Calculated properties

r2SCAN+rVV10 run on lattice diffusion of C in Ru (remark: the same calculation in r2SCAN missed its lab check) finished: migration barrier of the interstitial C = 1.49 eV
PBEsol run on carbon diffusion along the CSL heterointerface of Cu(111) and β-phase Si3N4(0001), commensurate 9:1 interface supercell, rotated 0°, Si3N4 strained -0.3%/-0.3% (remark: the same calculation in r2SCAN missed its lab check; an idealized interface) finished: migration barrier of the interstitial C (along [-101]) = 1.62 eV, migration barrier of the interstitial C (along [1-21]) = 1.62 eV